Calculated properties

[r2SCAN] silver(III) oxide [Fdd2, orthorhombic], (111) surface plane, O-terminated, with AgO beneath and, on the other side, O-terminated, with Ag beneath: average surface energy = 0.85 J/m^2, position of filled surface states above the valence band edge = 0.18 eV, bulk CBM minus lowest unoccupied surface-state energy = 0.31 eV, mean surface stress (fxx + fyy)/2 (tension positive) = -0.1 N/m
[r2SCAN+rVV10] In4(P2S6)3 [P21/c], (100) surface, ending in 9 S over 3 P: calculated energy gap at the surface = 1.93 eV
[r2SCAN+U] Mn₂VO₃(PO₄) [Cm, monoclinic], (010) surface plane, Mn-terminated, with O beneath: surface relaxation Δz of the outer Mn atoms (relative to the slab center, outward positive) = -0.27 Å
[r2SCAN] Ca₂CoRhO₆ [P-1, triclinic], (010) surface plane, terminated by a half-occupied layer of Co, with O beneath: on-site magnetic moment μ of the outermost Co atoms = 2.48 μ_B, on-site magnetic moment μ of the outermost Rh atoms = 0.74 μ_B
[r2SCAN with HSE06 band edges] SrZnAsF [P4/nmm, tetragonal], F on the As site, optimal growth conditions for forming the defect (remark: further charges may be stable): energy of defect formation with the Fermi level at the gap centre = 1.84 eV
[r2SCAN+rVV10 with HSE06 band edges] CuSbS₃ [R-3, rhombohedral], Si replacing Sb, optimal growth conditions for forming the defect (remark: further charges may be stable): energy of defect formation with the Fermi level at the gap centre = 1.32 eV
[r2SCAN] rhombohedral aluminum carbide, (0001) surface plane, Al-terminated, with C beneath: specific surface energy = 1.22 J/m^2
[r2SCAN with HSE06 band edges] columbite-type magnesium niobate, Nb on the Mg site (remark: further charges may be stable): unpaired-spin count for q = +3 = 0.00, unpaired-spin count for q = +2 = 1, unpaired-spin count for q = +1 = 2, unpaired-spin count for q = 0 = 3, unpaired-spin count for q = -1 = 2, unpaired-spin count for q = -3 = 2